MgO2 (Fm-3m, cubic) / PET-OMat-S (machine-learned potential) / relative energy vs. the R-3m polymorph 500.6 meV atom⁻¹
CPb (P6_3/mmc, hexagonal) / PET-MAD-S 1.6 (machine-learned potential) / relative energy vs. the R-3m polymorph 989.5 meV atom⁻¹
FLaO (F-43m, cubic) / GGA-PBE (remark: doubtful: it includes the strain energy of another functional's geometry) / relative energy vs. the R-3m polymorph 55.76 meV atom⁻¹
CdCl2 (Fm-3m, cubic) / PBE+D3 (remark: doubtful: it includes the strain energy of another functional's geometry) / relative energy vs. the R-3m polymorph 213.6 meV atom⁻¹
ordered Mg0.75Zn0.25O (Pm-3m, cubic) / WC (remark: doubtful: it includes the strain energy of another functional's geometry) / relative energy vs. the R-3m polymorph -5.14 meV atom⁻¹
ordered Si0.5Ge0.5 (P6_3/mmc, hexagonal) / GGA-PBEsol (remark: doubtful: it includes the strain energy of another functional's geometry) / relative energy vs. the R-3m polymorph 259.9 meV atom⁻¹
rhombohedral graphite (C), started as C2/m / PET-OMAD-S (machine-learned potential) (remark: doubtful: it includes the strain energy of another functional's geometry) / relative energy vs. the R-3m polymorph -0.01 meV atom⁻¹
ordered CdSe0.5Te0.5 (R3m, rhombohedral) / MACE-MPA-0 (machine-learned potential) / relative energy vs. the R-3m polymorph -164.5 meV atom⁻¹
α-HO2Sc (Pnma, orthorhombic) / DFT-LDA (remark: doubtful: it includes the strain energy of another functional's geometry) / relative energy vs. the R-3m polymorph -22.48 meV atom⁻¹
LiNiO2 (C2/m) / WC (remark: doubtful: it includes the strain energy of another functional's geometry) / relative energy vs. the R-3m polymorph -4.96 meV atom⁻¹
L12 Ni3Fe (Pm-3m) / r2SCAN meta-GGA (remark: doubtful: it includes the strain energy of another functional's geometry) / relative energy vs. the R-3m polymorph -119.5 meV atom⁻¹